Simulation summary

| crystal | space group | system | functional | remark | maximum local spin moment [μ_B] |
|---|---|---|---|---|---|
| LaNbO4 | I4_1/a, no. 88 | Zr atom occupying a La lattice site (ZrLa), 1/4 substitution | DFT (PBE) | doubtful | 0.263 |
| (010)-oriented CrTaO4 surface | Cmmm, no. 65 | thickness t = 13.1 Å | DFT (PBEsol) | doubtful: differences from other cells or methods may come from unequal k-meshes, smearings or other settings | 2.304 |
| Na2NiTiO4 | P2/m, no. 10 | neutral Na vacancy defect (VNa) (site 1 of 2), 32-atom supercell | DFT (PBE) | doubtful: the cell's symmetry or starting geometry may have kept it from a lower structure | 1.470 |
| NiPS3 | C2/m | sheet, 2 layers | r2SCAN+rVV10 | not the ground state | 1.371 |